We ran rVV10 on a freestanding sheet of BiSbSnTe4 [R3m] (thickness 1 layer) and found that its cleavage energy is 0.43 J/m2.
When a freestanding sheet of As2PbSi [R3m] (number of layers: 3) is calculated with PBE (remark: doubtful), the work function is 3.54 eV.
We ran PBEsol on PtRu3 (100) [Imm2] (thickness t = 6.8 Å) and found that its surface energy is 3.30 J/m2.
When Ag2Co3Cu2Rh [P1] is calculated with PBEsol, the net moment is 0.70 μB/atom.
When a neutral O vacancy (next to 2 Nb and 1 V) in NbVO5 [P1] (28-atom cell) is calculated with PBE, the mean outward shift of the defect site's first shell of neighbours is -0.006 Å and the largest shift of a host atom is 2.467 Å.
We ran PBE on the (100) surface of CaNi2As2 [I4/mmm] (6.2 Å film) and found that its surface energy is 0.95 J/m2.
We ran PBEsol on CdHgTe2 (11-20) [R3m] (thickness t = 6.9 Å) and found that its electron affinity is 4.03 eV.
We ran PET-OMat-S+D3(BJ) (machine-learned potential) on a substitutional Te impurity at the Se site in In2SSe [P-6m2] (site fraction 1/8) and found that its substitution energy is 0.59 eV.